{"formula": "Ge(111), with one H on each top Ge atom", "case": "etch step I(g) → I (on the site's own Ge), with none of the surface's bonds parted (the first reaction of I• near the Ge-Ge back bond of (*Ge)3GeI), 1.25 nm² cell", "xc": "r²SCAN+rVV10", "remark": "its electronic state is in doubt; the saddle may be that of another motion", "r(Ge-I) at the TS, bond formed [Å]": 3.09, "lower bound for the TS imaginary mode (magnitude) [cm^-1]": 29}